DFT results

Zr_Mo in free-standing monolayer 2H-MoSe2 by r2SCAN+rVV10 (remark: a lower bound, as the guest's own compounds aren't counted; not checked against measurements) => defect formation energy in the neutral charge state, Mo-rich limit, hcp Zr reference -0.76 eV, defect formation energy in the neutral charge state, Se-rich limit, hcp Zr reference -2.80 eV
Na_Mo in free-standing monolayer 2H-MoS2 by r2SCAN+rVV10 (remark: a lower bound, as the guest's own compounds aren't counted; not checked against measurements) => E^f(q = 0) at the Mo-rich limit, Na chemical potential set by bulk bcc Na 5.56 eV, E^f(q = 0) at the S-rich limit, Na chemical potential set by bulk bcc Na 2.79 eV
OH-for-S substitution in a free-standing octahedral (1T) ZrS2 monolayer by rev-vdW-DF2 (remark: depends on the cell's size; not checked against measurements) => formation energy when neutral (from O2 gas, H2 gas and α-S) -1.98 eV
O_ad on free-standing ML 2H-MoTe2 by rev-vdW-DF2 (remark: the same atoms are lower as another defect; not checked against measurements) => neutral defect formation energy referenced to O2 gas 0.02 eV